First-principles data

[DFT (LDA)] RbC8 (10-10) in P6/mmm, #191, 12.8 Å film: E_surf = 3.04 J/m^2
[DFT-r2SCAN] PbSO3 (010) in P21/m, #11, 10.8 Å film: E_surf = 0.41 J/m^2